Computed values

At the LAK on r²SCAN geometries level, a Zn atom (bonded to 5 O; to 4 O without the defect; 3.43 Å from the defect) at an O vacancy holding one H (charge -1; as H on metal; the missing O was bonded to 2 In and 2 Zn; nearest metals Zn at 1.6 Å, Zn at 2.2 Å, In at 2.3 Å, In at 2.6 Å and Zn at 3.1 Å) in amorphous-phase InGaZnO4 (remark: such values missed their lab check; a learned potential made the glass; it may ionize in a larger cell; metals trap two of the electrons, and in HSE06 such forms are almost never as stable as charge +1; includes a lasting rearrangement of the glass) shows a quadrupole coupling C_Q of ⁶⁷Zn of 24.7 MHz.

At the HSE06 on r²SCAN geometries level, a Zn atom (neighbours O at 1.94, 1.98 and 2.01 Å; H at 1.62 Å; nearest metal Zn at 2.88 Å; 1.62 Å from the defect) at an O vacancy holding one H (charge -1; as H on metal; the missing O was bonded to 1 In and 3 Zn; nearest metals Zn at 1.6 Å, Zn at 1.8 Å, In at 2.0 Å, Zn at 2.1 Å and Zn at 3.5 Å) in a-InGaZnO (In:Ga:Zn = 1:1:4) (remark: such values missed their lab check; a learned potential made the glass; it may ionize in a larger cell; metals trap two of the electrons, and in HSE06 such forms are almost never as stable as charge +1) shows a quadrupole coupling C_Q of ⁶⁷Zn of 15.7 MHz and a field-gradient asymmetry η of 0.52.